Relaxed structures from a DFT study of interstitial Be at the threading screw (c-type) dislocation in GaN (P63mc)

They can include metastable forms and reference structures, such as a clean host or a free molecule. Learned potentials proposed many of the starting structures, and made any amorphous part.

The defect in the dipole's cell (BeGa336N336), relaxed in r2SCAN:
673
Lattice="17.5781 -19.2567 2.5678 20.6375 19.2567 -2.5087 0 0 10.3674" pbc="T T T"
N 16.969 10.524 -1.356
N 15.383 13.286 -1.424
N 23.316 10.562 -1.299
N 24.894 13.334 -1.286
N 20.144 10.544 -1.249
N 18.551 13.301 -1.204
N 21.723 13.321 -1.164
N 20.115 16.081 -0.955
N 23.288 16.096 -0.989
Ga 13.75 8.687 -0.935
Ga 26.521 8.736 -0.868
Ga 15.346 11.44 -0.825
Ga 15.346 5.943 -0.669
Ga 24.93 5.985 -0.661
Ga 16.943 8.694 -0.697
Ga 23.332 8.726 -0.66
Ga 24.923 11.482 -0.724
Ga 20.139 8.71 -0.602
Ga 18.538 11.448 -0.631
Ga 21.732 11.467 -0.599
Ga 16.935 14.192 -0.596
Ga 18.545 5.958 -0.515
Ga 21.739 5.974 -0.511
Ga 20.126 14.208 -0.469
Ga 23.318 14.224 -0.508
Ga 16.957 3.211 -0.333
Ga 20.149 3.223 -0.282
Ga 23.334 3.24 -0.345
Ga 18.514 16.952 -0.256
N 4.238 3.238 -0.245
Ga 21.699 16.965 -0.225
Ga 12.195 0.464 0.019
Ga 15.385 0.469 -0.011
Ga 18.569 0.471 0
Ga 21.736 0.482 0.006
Ga 24.872 0.51 -0.025
N 7.488 3.226 0.059
N 32.796 3.313 0.094
N 9.258 0.391 0.235
Ga 2.62 2.288 0.24
Ga 23.378 -2.269 0.362
Ga 5.819 2.286 0.357
Ga 34.404 2.287 0.431
Ga 13.825 -2.276 0.485
N 9.048 5.941 0.495
N 31.225 6.017 0.541
Ga 26.55 -2.257 0.569
Be 30.608 0.391 0.587
N 10.617 8.692 0.679
Ga 24.971 -5.033 0.758
N 8.944 -3.136 0.783
N 10.735 3.208 0.802
N 29.509 3.356 0.762
N 29.65 8.761 0.769
N 7.428 -5.914 0.931
Ga 12.243 -5.011 0.919
Ga 10.631 -2.235 0.943
Ga 9.046 2.384 0.87
Ga 7.389 5.027 0.871
Ga 32.886 5.094 0.914
Ga 31.226 2.489 0.975
N 12.22 5.936 0.96
N 28.027 6.031 0.966
N 13.792 8.686 1.021
Ga 28.137 -5.038 1.146
N 31.372 -3.183 1.081
Ga 8.983 7.77 1.139
N 26.469 8.762 1.086
N 15.39 11.432 1.128
Ga 10.649 -7.755 1.162
N 24.891 11.51 1.231
N 5.809 -3.157 1.32
N 15.373 5.913 1.288
N 24.899 5.964 1.293
N 16.965 8.679 1.257
N 23.311 8.725 1.293
N 18.555 11.453 1.321
Ga 29.738 -7.807 1.416
Ga 9.06 -4.973 1.374
N 13.801 3.133 1.431
N 26.489 3.187 1.357
Ga 10.581 5.018 1.383
Ga 29.675 5.139 1.403
N 18.554 5.928 1.439
N 21.732 5.945 1.443
N 20.14 8.701 1.351
N 21.724 11.48 1.354
N 16.979 14.209 1.355
N 23.304 14.258 1.446
Ga 7.475 -7.758 1.515
N 34.522 -3.186 1.493
Ga 29.709 -2.285 1.464
Ga 12.163 7.778 1.521
N 20.137 14.234 1.484
Ga 31.327 -5.051 1.629
N 28.22 0.376 1.607
N 16.975 3.162 1.624
N 23.336 3.183 1.612
Ga 28.096 7.852 1.581
Ga 13.756 10.525 1.622
N 7.158 -0.366 1.667
N 20.157 3.177 1.674
Ga 26.514 10.589 1.732
N 18.551 16.992 1.697
N 21.71 17.004 1.729
Ga 5.872 -5.023 1.792
N 4.158 -0.387 1.81
N 32.906 -0.388 1.837
N 29.573 -0.282 1.769
Ga 26.526 5.071 1.842
Ga 15.348 7.775 1.825
Ga 15.366 13.248 1.808
Ga 7.393 -2.247 1.894
N 1.019 -0.408 1.857
N 36.074 -0.409 1.915
N 15.415 0.395 1.945
N 24.981 0.416 1.938
Ga 28.14 2.332 1.864
Ga 13.752 5.023 1.858
Ga 24.927 7.819 1.862
Ga 16.95 10.519 1.875
Ga 23.332 10.563 1.931
Ga 24.923 13.329 1.942
N 12.25 0.29 1.974
N 18.592 0.418 1.955
N 21.778 0.425 1.963
Ga 12.229 2.219 2.049
Ga 18.546 7.785 1.988
Ga 21.74 7.802 2.002
Ga 20.142 10.54 1.981
Ga 18.546 13.274 2.023
Ga 32.905 -2.301 2.122
Ga 16.952 5.038 2.089
Ga 23.34 5.06 2.088
Ga 21.732 13.301 2.066
Ga 4.244 -2.276 2.191
N 2.61 2.353 2.196
Ga 20.148 5.048 2.159
Ga 23.317 16.061 2.238
N 15.37 -16.031 2.347
N 18.594 -16.024 2.266
N 17.019 -2.333 2.277
N 20.21 -2.325 2.253
N 23.412 -2.325 2.321
Ga 8.802 0.346 2.311
Ga 15.383 2.288 2.312
Ga 24.946 2.318 2.28
N 5.798 2.381 2.306
Ga 20.126 16.038 2.273
N 13.838 -2.356 2.436
Ga 18.568 2.299 2.391
Ga 21.756 2.308 2.39
N 34.411 2.362 2.4
N 16.996 -13.286 2.526
N 20.205 -13.286 2.519
N 18.616 -5.066 2.483
N 21.811 -5.065 2.522
N 26.643 -2.351 2.549
N 18.607 -10.546 2.616
N 17.015 -7.802 2.638
N 20.212 -7.807 2.615
N 15.421 -5.071 2.59
Ga 2.596 0.463 2.595
Ga 5.711 0.475 2.588
N 23.419 -13.296 2.691
N 13.805 -13.246 2.696
N 21.811 -10.551 2.683
N 15.412 -10.53 2.705
N 23.41 -7.808 2.743
N 25.007 -5.061 2.713
Ga 17.008 -0.45 2.696
Ga 20.186 -0.444 2.695
Ga 23.374 -0.435 2.714
Ga 26.575 -0.443 2.714
Ga 34.507 0.443 2.692
Ga 37.657 0.454 2.675
Ga 31.575 0.798 2.726
Ga 16.996 -16.973 2.82
N 13.816 -7.799 2.812
Ga 13.846 -0.454 2.752
N 8.961 2.272 2.827
N 7.418 5.057 2.824
N 25.012 -10.562 2.907
N 12.204 -10.509 2.943
N 12.233 -5.079 2.871
N 10.678 -2.415 2.903
N 32.872 5.172 2.872
N 26.598 -7.814 3.014
Ga 18.618 -3.197 2.974
Ga 21.803 -3.192 3.001
N 31.212 2.68 2.957
Ga 4.195 3.211 2.981
Ga 18.6 -14.221 3.074
N 10.609 -7.752 3.119
N 28.199 -5.077 3.104
Ga 15.445 -3.202 3.069
Ga 10.715 -0.529 3.108
N 9.028 7.758 3.096
Ga 15.41 -14.218 3.159
Ga 21.786 -14.223 3.152
Ga 20.198 -11.467 3.246
Ga 17.03 -5.951 3.208
Ga 20.208 -5.951 3.177
Ga 24.997 -3.177 3.156
Ga 17.015 -11.465 3.255
Ga 18.613 -8.709 3.262
Ga 21.794 -8.711 3.318
Ga 23.387 -5.95 3.294
N 9.007 -4.979 3.334
Ga 7.372 3.177 3.272
N 10.626 4.966 3.345
Ga 23.379 -11.474 3.399
Ga 13.837 -11.433 3.421
Ga 15.435 -8.701 3.358
N 29.784 -7.813 3.373
Ga 13.855 -5.959 3.395
Ga 12.302 -3.229 3.37
N 29.915 -2.461 3.412
Ga 32.923 3.333 3.373
N 29.608 5.133 3.356
Ga 24.97 -8.723 3.523
N 7.428 -7.736 3.472
N 12.204 7.743 3.479
N 28.056 7.842 3.537
Ga 12.241 -8.679 3.594
Ga 26.553 -5.966 3.573
N 31.413 -5.092 3.583
N 13.793 10.514 3.577
Ga 10.651 -11.421 3.726
Ga 10.654 -5.916 3.741
N 5.839 -4.97 3.75
Ga 28.186 -3.242 3.652
Ga 8.976 5.918 3.72
N 26.482 10.587 3.687
Ga 28.149 -8.726 3.846
N 27.995 2.293 3.812
N 13.798 4.981 3.816
N 26.467 5.058 3.799
Ga 31.289 5.998 3.765
N 15.38 7.755 3.78
N 24.897 7.811 3.817
N 16.971 10.522 3.828
N 15.385 13.281 3.76
Ga 9.06 -8.668 3.926
N 7.424 -2.164 3.852
Ga 29.794 -0.629 3.93
N 18.558 7.772 3.941
Ga 10.571 8.687 3.906
N 20.145 10.543 3.933
N 23.314 10.565 3.885
N 24.892 13.339 3.898
Ga 29.75 -5.981 3.992
Ga 9.077 -3.154 3.988
N 12.241 2.177 3.993
Ga 10.562 3.134 3.995
Ga 29.64 3.307 3.979
N 16.971 5.008 4.043
N 23.311 5.038 4.042
N 21.73 7.791 3.955
Ga 29.698 8.751 3.997
N 18.556 13.295 3.976
N 21.723 13.322 4.02
N 32.999 -2.282 4.063
N 4.249 -2.228 4.147
N 20.145 5.024 4.112
Ga 7.474 -5.914 4.159
N 24.888 2.284 4.232
Ga 12.154 5.924 4.188
Ga 28.09 6.024 4.208
Ga 13.751 8.686 4.249
N 20.117 16.079 4.229
N 23.288 16.097 4.195
Ga 31.389 -3.306 4.331
N 15.386 2.247 4.265
N 18.564 2.264 4.345
N 21.737 2.274 4.344
Ga 26.511 8.755 4.319
Ga 15.348 11.437 4.359
Ga 5.891 -3.168 4.546
N 2.639 0.503 4.547
N 5.843 0.536 4.521
Ga 15.346 5.942 4.515
Ga 24.922 5.992 4.522
Ga 16.944 8.693 4.487
Ga 23.328 8.73 4.524
Ga 24.919 11.489 4.461
N 20.164 -0.481 4.649
N 31.353 0.413 4.605
N 34.507 0.484 4.648
N 37.672 0.493 4.629
Ga 26.517 3.26 4.582
Ga 20.138 8.709 4.582
Ga 18.54 11.445 4.551
Ga 21.73 11.468 4.585
Ga 16.943 14.183 4.583
Ga 34.532 -3.249 4.713
N 13.777 -0.503 4.708
N 16.98 -0.487 4.651
N 23.323 -0.481 4.666
N 26.421 -0.484 4.672
Ga 13.744 3.197 4.653
Ga 18.545 5.958 4.668
Ga 21.737 5.974 4.673
Ga 20.127 14.206 4.715
Ga 23.317 14.226 4.676
N 16.993 -16.913 4.778
Ga 28.048 0.512 4.838
Ga 23.334 3.241 4.84
N 18.601 -3.222 4.929
Ga 7.501 -0.4 4.906
N 4.242 3.238 4.938
Ga 16.957 3.21 4.851
Ga 20.15 3.222 4.902
Ga 18.516 16.945 4.933
N 18.599 -14.173 5.029
N 15.394 -3.223 5.026
N 21.804 -3.224 4.957
Ga 4.252 -0.447 5.044
Ga 21.7 16.965 4.959
N 15.402 -14.169 5.116
N 21.795 -14.169 5.105
N 20.21 -5.964 5.131
N 25.011 -3.228 5.116
Ga 1.053 -0.462 5.087
Ga 32.916 -0.532 5.056
Ga 36.09 -0.482 5.148
N 10.461 -0.4 5.089
N 17.005 -11.435 5.209
N 20.204 -11.439 5.198
N 18.608 -8.7 5.215
N 17.007 -5.956 5.162
N 23.414 -5.972 5.25
Ga 12.196 0.464 5.202
Ga 15.386 0.469 5.173
Ga 18.572 0.471 5.183
Ga 21.746 0.482 5.188
Ga 24.897 0.51 5.152
N 7.489 3.225 5.242
N 15.409 -8.683 5.311
N 21.81 -8.709 5.272
N 12.166 -3.194 5.334
N 32.861 3.25 5.315
N 23.405 -11.456 5.352
N 13.815 -11.398 5.375
N 13.797 -5.946 5.351
N 9.258 0.391 5.419
Ga 2.627 2.287 5.424
Ga 18.594 -16.049 5.492
N 25.008 -8.732 5.478
N 26.607 -5.982 5.53
Ga 17.01 -2.279 5.506
Ga 20.197 -2.277 5.481
Ga 23.382 -2.267 5.545
Ga 5.822 2.285 5.54
Ga 15.409 -16.052 5.561
N 12.2 -8.674 5.55
N 28.232 -3.212 5.601
Ga 34.483 2.258 5.624
Ga 20.19 -13.296 5.748
N 10.608 -11.417 5.682
N 10.589 -5.916 5.7
Ga 18.613 -5.028 5.713
Ga 13.826 -2.275 5.669
Ga 26.56 -2.255 5.749
N 9.048 5.938 5.679
N 31.243 5.983 5.722
Ga 17.013 -13.295 5.754
Ga 18.608 -10.54 5.846
N 28.196 -8.741 5.803
Ga 20.204 -7.786 5.845
Ga 15.428 -5.027 5.821
Ga 21.797 -5.031 5.75
Ga 23.372 -13.308 5.917
Ga 13.86 -13.244 5.931
Ga 15.436 -10.519 5.939
Ga 21.79 -10.547 5.912
N 9.017 -8.671 5.882
Ga 17.024 -7.777 5.87
N 29.794 -5.973 5.949
Ga 24.974 -5.031 5.94
Ga 31.29 2.284 5.916
N 29.611 3.222 5.924
N 10.617 8.684 5.862
Ga 13.837 -7.771 6.043
Ga 23.386 -7.794 5.972
N 8.944 -3.133 5.967
N 10.736 3.207 5.986
N 29.659 8.746 5.953
Ga 24.973 -10.566 6.134
N 7.426 -5.908 6.115
Ga 12.243 -5.008 6.103
Ga 10.632 -2.234 6.127
Ga 9.046 2.383 6.054
Ga 7.388 5.025 6.054
Ga 32.891 5.055 6.114
N 12.221 5.933 6.144
Ga 12.243 -10.512 6.173
Ga 26.56 -7.807 6.24
N 28.072 5.977 6.163
N 13.793 8.68 6.204
Ga 10.65 -7.748 6.346
Ga 28.139 -5.045 6.322
N 31.397 -3.196 6.26
Ga 8.981 7.766 6.322
N 26.486 8.741 6.274
N 15.393 11.419 6.312
N 16.967 8.674 6.441
N 24.898 11.503 6.416
N 5.809 -3.155 6.505
N 26.522 3.165 6.543
N 15.374 5.91 6.472
N 24.913 5.953 6.478
N 20.145 8.695 6.535
N 23.318 8.72 6.478
N 18.562 11.441 6.504
N 21.728 11.477 6.539
N 16.995 14.175 6.535
Ga 29.739 -7.808 6.601
Ga 9.06 -4.97 6.558
Ga 29.712 -2.301 6.603
N 13.801 3.131 6.615
Ga 10.581 5.017 6.567
Ga 29.72 5.043 6.57
N 18.557 5.925 6.623
N 21.738 5.942 6.628
N 23.307 14.256 6.63
Ga 7.473 -7.751 6.699
N 34.541 -3.201 6.664
Ga 12.163 7.774 6.705
N 20.14 14.231 6.669
Ga 31.33 -5.056 6.826
N 28.247 0.346 6.81
N 16.976 3.161 6.808
N 23.344 3.18 6.797
Ga 28.115 7.819 6.764
Ga 13.757 10.518 6.806
N 7.158 -0.364 6.851
N 20.16 3.175 6.858
Ga 26.521 10.576 6.916
N 18.547 16.986 6.888
N 21.71 17.004 6.913
Ga 5.871 -5.02 6.976
N 1.017 -0.408 7.042
N 4.157 -0.386 6.994
N 32.897 -0.418 7.015
Ga 28.167 2.285 7.046
Ga 13.752 5.021 7.042
Ga 26.539 5.051 7.024
Ga 15.349 7.772 7.009
Ga 24.935 7.81 7.046
Ga 15.37 13.235 6.989
Ga 7.393 -2.245 7.078
N 29.529 -0.356 7.113
N 36.066 -0.419 7.107
N 15.415 0.394 7.129
N 18.591 0.418 7.139
N 21.776 0.423 7.145
N 24.972 0.407 7.115
Ga 16.954 10.513 7.058
Ga 23.336 10.559 7.115
Ga 24.926 13.324 7.126
N 12.25 0.289 7.158
Ga 12.229 2.218 7.233
Ga 18.549 7.782 7.172
Ga 21.744 7.798 7.186
Ga 20.147 10.533 7.165
Ga 18.556 13.258 7.209
Ga 21.735 13.299 7.249
Ga 32.925 -2.338 7.285
Ga 16.953 5.036 7.273
Ga 20.151 5.047 7.342
Ga 23.346 5.056 7.272
N 18.606 -16.021 7.448
Ga 4.243 -2.275 7.375
N 20.207 -2.326 7.437
N 2.611 2.352 7.38
Ga 23.318 16.06 7.422
N 15.4 -16.023 7.519
N 17.017 -2.334 7.46
N 23.405 -2.328 7.505
Ga 8.802 0.347 7.496
Ga 15.383 2.287 7.495
Ga 24.956 2.309 7.46
N 5.798 2.381 7.49
Ga 20.129 16.037 7.457
N 13.837 -2.357 7.62
Ga 18.569 2.299 7.575
Ga 21.76 2.307 7.574
N 34.443 2.334 7.583
N 17 -13.284 7.709
N 20.207 -13.286 7.702
N 18.613 -5.067 7.667
N 21.806 -5.067 7.705
N 26.626 -2.377 7.727
N 18.606 -10.546 7.8
N 17.013 -7.804 7.823
N 20.21 -7.808 7.799
N 15.42 -5.073 7.774
Ga 31.344 0.405 7.835
Ga 2.594 0.463 7.779
Ga 5.71 0.476 7.772
N 13.805 -13.265 7.887
N 23.418 -13.299 7.874
N 21.81 -10.553 7.866
N 15.409 -10.536 7.892
N 23.406 -7.814 7.926
N 24.996 -5.073 7.896
Ga 13.846 -0.455 7.936
Ga 17.007 -0.451 7.88
Ga 26.554 -0.462 7.882
Ga 20.184 -0.445 7.878
Ga 23.368 -0.438 7.898
Ga 34.475 0.43 7.868
Ga 37.649 0.452 7.857
N 31.251 2.297 7.942
Ga 17.016 -16.973 8.003
N 13.815 -7.803 7.996
N 8.961 2.273 8.011
N 7.417 5.057 8.008
N 25.007 -10.573 8.089
N 12.204 -10.52 8.129
N 12.232 -5.081 8.055
N 10.678 -2.416 8.087
N 32.842 5.074 8.059
N 26.585 -7.843 8.194
Ga 18.615 -3.198 8.158
Ga 21.797 -3.194 8.185
Ga 4.195 3.211 8.166
Ga 15.42 -14.222 8.346
Ga 18.604 -14.221 8.259
Ga 21.787 -14.225 8.336
N 10.61 -7.757 8.303
N 28.162 -5.159 8.275
Ga 15.444 -3.203 8.253
Ga 24.98 -3.188 8.34
Ga 10.715 -0.53 8.292
N 9.027 7.758 8.28
Ga 17.016 -11.466 8.44
Ga 20.197 -11.468 8.43
Ga 18.612 -8.71 8.446
Ga 17.028 -5.953 8.393
Ga 20.204 -5.953 8.361
Ga 15.433 -8.706 8.543
Ga 21.79 -8.714 8.502
Ga 23.378 -5.956 8.477
N 9.008 -4.981 8.518
N 29.836 -2.676 8.512
Ga 7.372 3.177 8.456
Ga 32.856 3.186 8.494
N 10.625 4.966 8.528
N 29.652 5.016 8.527
Ga 23.376 -11.48 8.583
Ga 13.834 -11.447 8.608
N 29.783 -7.829 8.556
Ga 13.854 -5.962 8.579
Ga 12.302 -3.231 8.555
Ga 24.96 -8.738 8.708
N 7.432 -7.743 8.656
N 12.204 7.743 8.663
N 28.073 7.803 8.717
Ga 12.24 -8.687 8.778
Ga 26.524 -6.005 8.761
N 31.414 -5.121 8.774
Ga 28.113 -3.345 8.823
N 13.792 10.515 8.762
Ga 10.654 -11.446 8.909
Ga 10.654 -5.92 8.925
N 5.842 -4.973 8.934
Ga 8.976 5.918 8.903
N 26.488 10.573 8.87
Ga 28.145 -8.735 9.029
N 7.425 -2.165 9.036
N 27.996 2.245 9.008
N 13.798 4.981 8.999
N 26.476 5.037 8.978
Ga 31.291 5.96 8.95
N 15.38 7.755 8.964
N 24.902 7.802 9
Ga 9.063 -8.679 9.109
Ga 29.524 -0.91 9.052
N 18.558 7.773 9.125
N 21.732 7.79 9.138
Ga 10.571 8.686 9.09
Ga 29.745 -5.998 9.174
Ga 9.076 -3.156 9.172
N 33.032 -2.382 9.221
N 12.241 2.177 9.178
Ga 10.562 3.134 9.179
Ga 29.671 3.19 9.181
N 16.971 5.008 9.227
N 23.315 5.036 9.225
Ga 29.702 8.735 9.181
Ga 7.476 -5.919 9.342
N 4.249 -2.228 9.331
N 20.146 5.024 9.295
N 15.386 2.247 9.449
N 24.888 2.278 9.412
Ga 12.154 5.924 9.372
Ga 28.114 5.976 9.383
Ga 31.37 -3.317 9.504
N 18.564 2.264 9.529
N 21.736 2.274 9.527
N 31.218 -0.217 9.635
Ga 5.891 -3.169 9.729
N 2.633 0.503 9.731
N 5.84 0.537 9.705
N 16.978 -0.488 9.835
N 20.158 -0.483 9.832
N 26.365 -0.508 9.844
N 34.457 0.479 9.826
N 37.656 0.493 9.811
Ga 13.744 3.197 9.837
Ga 26.518 3.25 9.77
Ga 34.551 -3.296 9.901
N 13.776 -0.504 9.892
N 23.307 -0.484 9.851
N 16.997 -16.916 9.961
Ga 27.974 0.493 10.014
N 18.599 -3.224 10.113
N 21.801 -3.227 10.141
Ga 7.499 -0.4 10.089
N 18.597 -14.175 10.213
N 15.393 -3.225 10.21
Ga 32.945 -0.634 10.207
Ga 4.248 -0.446 10.227
N 15.399 -14.183 10.302
N 21.794 -14.169 10.289
N 17.004 -5.961 10.346
N 20.208 -5.966 10.315
N 25.004 -3.235 10.301
Ga 1.044 -0.46 10.269
Ga 36.069 -0.475 10.324
N 10.46 -0.401 10.273
N 17.002 -11.44 10.393
N 20.202 -11.44 10.383
N 18.606 -8.702 10.399
N 23.41 -5.975 10.434
N 23.403 -11.457 10.537
N 15.403 -8.696 10.496
N 21.808 -8.71 10.456
N 13.795 -5.952 10.535
N 12.165 -3.196 10.518
N 13.802 -11.434 10.56
Ga 18.593 -16.051 10.677
N 12.198 -8.688 10.734
N 25.006 -8.733 10.664
N 26.603 -5.985 10.72
Ga 17.008 -2.28 10.69
Ga 20.194 -2.278 10.665
Ga 15.408 -16.063 10.756
N 28.221 -3.215 10.79
Ga 17.007 -13.3 10.938
Ga 20.188 -13.297 10.932
N 10.608 -11.451 10.865
N 10.589 -5.922 10.884
Ga 18.611 -5.031 10.897
Ga 21.795 -5.033 10.935
Ga 18.605 -10.543 11.03
N 28.194 -8.742 10.987
Ga 20.202 -7.788 11.029
Ga 15.427 -5.03 11.005
Ga 13.831 -13.293 11.11
Ga 23.371 -13.308 11.101
Ga 15.424 -10.536 11.12
Ga 21.788 -10.548 11.096
N 9.019 -8.685 11.065
Ga 17.019 -7.784 11.053
N 29.787 -5.974 11.133
Ga 13.833 -7.778 11.227
Ga 23.385 -7.796 11.156
Ga 24.973 -10.567 11.319
Ga 12.239 -10.529 11.355
Ga 26.56 -7.807 11.427
